At the HSE06 on r2SCAN geometries level, a Ga atom (bonded to 5 O at 1.89 to 2.10 Å) in InGaZnO4 quenched into the amorphous state at 3 K ps⁻¹ (defect-free, melt-quenched sample 1) (remark: such values missed their lab check; a learned potential made the glass) shows a C_Q (e²qQ/h) of ⁷¹Ga of -11.8 MHz.